Computed values

Rh(hfac)(CO)2 adsorbed on Rh(111) precovered with 7.6 O per nm², 1.57 nm² cell, hfac: hexafluoroacetylacetonate by rev-vdW-DF2 (remark: the layer rearranges into a higher form than its reference, and a lower one may exist; the layer has a lower arrangement that the search missed; the search may have missed a lower arrangement of the layer) → nearest-neighbour distance from adsorbate Rh to surface Rh 2.59 Å, minimum adsorbate–surface C–Rh distance 1.96 Å, adsorbate Rh–C bond length 2.04 Å, d_max(C-O) within the adsorbate 1.28 Å, d_max(Rh-O) within the adsorbate 2.06 Å, max. C-C bond length (adsorbate) 1.55 Å